First-principles data

GGA-PBEsol run on low-cristobalite SiO2(101) (single-silanol coverage: 4.9 nm⁻²), band of the O-H stretch of hydrogen-bonded OH bonded to Si (one mode per cell) at the reacting site after the step O-MoOCl3* + NH3 → O-MoOCl2(NH2)* + HCl (earlier: MoOCl4 binds at O-H and loses Cl as HCl), supercell cross-section 1.6 nm² (remark: not checked against measurements; the product may have lower forms) finished: surface-normal component of the infrared intensity per cell = 400 km/mol
r2SCAN+rVV10 run on Si(110) with each topmost Si atom capped by a single H, band of the antisymmetric Si-C stretch of CH3 bonded to Si (mixed with the rock of CH3 bonded to Si; 2 modes per cell) at the reacting site after the step Si-H* + SiMe3(NMe2) → Si-SiMe3* + HNMe2, supercell cross-section 1.3 nm² (remark: not checked against measurements; the product may have lower forms) finished: surface-normal component of the infrared intensity per cell = 0.0 km/mol
r2SCAN+rVV10 run on aminated m-HfO2(001) carrying 3.8 μ2-NH2 and 3.8 μ2-OH per nm², band of the wag of NH2 bonded to two Hf (mixed with the Mo-O stretch of O bonded to Hf and Mo; one mode per cell) at the reacting site after the step N-H* + MoO2Cl2 → N-MoO2Cl* + HCl, supercell cross-section 1.1 nm² (remark: not checked against measurements; the product may have lower forms) finished: surface-normal component of the infrared intensity per cell = 21 km/mol
r2SCAN+rVV10 run on pristine Mo(110) slab, band of the rock of CH2 bonded to C and three Mo (one mode per cell) at the reacting site after the step ZnEt2 → ZnEt* + Et*, supercell cross-section 1.1 nm² (remark: not checked against measurements; the product may have lower forms) finished: surface-normal component of the infrared intensity per cell = 0.0 km/mol
rev-vdW-DF2 run on β-Si3N4(0001) with 6.0 NH2 and 6.0 NH per nm², band of the bend of NH bonded to two Si (the higher in wavenumber of 2 such; 2 modes per cell) at the reacting site after the step N-H* + N-Hf(NH2)3* → (N)2Hf(NH2)2* + NH3 (earlier: HfCl4 binds at N-H and loses Cl as HCl, then NH3 replaces the grafted group's Cl with NH2, releasing HCl (three times)), 1.5 nm² cell (remark: not checked against measurements; the product may have lower forms) finished: surface-normal component of the infrared intensity per cell = 11 km/mol
r2SCAN+rVV10 run on pristine Ru(0001) slab, band of the skeletal bend at N bonded to two C and two Ru (mixed with the rock of CH3 bonded to N; the higher in wavenumber of 2 such; one mode per cell) at the reacting site after the step Ta(NMe2)5 → Ta(NMe2)4* + NMe2*, supercell cross-section 1.0 nm² (remark: not checked against measurements; the product may have lower forms) finished: surface-normal component of the infrared intensity per cell = 0.0 km/mol
GGA-PBEsol run on a-InGaZnO4 with 6.9 surface OH sites per nm², band of the bend of OH bonded to Ga and In (one mode per cell) at the reacting site after the step O-H* + O-SiMe2(NMe2)* → (O)2SiMe2* + HNMe2 (earlier: SiMe2(NMe2)2 binds at O-H and loses NMe2 as HNMe2), supercell cross-section 1.2 nm² (remark: not checked against measurements; one small patch, and a learned potential made the glass; the product may have lower forms) finished: surface-normal component of the infrared intensity per cell = 3.1 km/mol
GGA-PBEsol run on Ge(100)-(2×1), with one H on each dimer atom, band of the skeletal bend at N bonded to two C and Ge (mixed with the skeletal bend at Ge bonded to three Ge and N; the higher in wavenumber of 2 such; one mode per cell) at the reacting site after the step Ge-H* + Hf(NEtMe)4 → Ge-NEtMe* + HfH(NEtMe)3, 1.3 nm² cell (remark: not checked against measurements; the product may have lower forms; rough, from few k-points) finished: in-plane IR intensity per cell (x + y) = 38 km/mol
GGA-PBEsol run on uncovered TiN(100), band of the Ti-O stretch of O bonded to Mo and Ti (the lower in wavenumber of 2 such; one mode per cell) at the reacting site after the step MoO2Cl2 → MoO2Cl* + Cl*, supercell cross-section 1.2 nm² (remark: not checked against measurements; the product may have lower forms) finished: surface-normal component of the infrared intensity per cell = 0.1 km/mol
r2SCAN+rVV10 run on hydroxyl-terminated α-Al2O3(0001) (15.3 μ-OH/nm²), band of the bend of OH bonded to two Al (the 3rd highest in wavenumber of 3 such; one mode per cell) at the reacting site before the step O-H* + HfBr4 → O-HfBr3* + HBr, supercell cross-section 1.4 nm² (remark: not checked against measurements; less sure, as it couples to atoms that were held) finished: surface-normal component of the infrared intensity per cell = 2.2 km/mol
r2SCAN+rVV10 run on zinc-blende ZnS(110), with one H2S for each top Zn, a third of them split into SH and H, band of the S-H stretch of hydrogen-bonded SH2 bonded to Zn (the lower in wavenumber of 2 such; one mode per cell) at the reacting site before the step S-H* + MoO2Cl2 → S-MoO2Cl* + HCl, 1.2 nm² cell (remark: not checked against measurements) finished: surface-normal component of the infrared intensity per cell = 49 km/mol